DFT results

Q: What does HSE06 give for substitutional gallium on the palladium site in A15 PdV₃ (Pm3̄n, #223) (12.5% Ga)?
A: The average DOS within approximately ±0.4 eV of the Fermi level is 0.670 states/eV per atom.